First-principles data

Compound	Symmetry	Functional	States at Fermi level with spin-orbit coupling [per eV per atom]	Cohesive energy with spin-orbit coupling [eV/atom]
cubic Os4Sc11	Fm-3m, no. 225	r²SCAN	0.57	5.41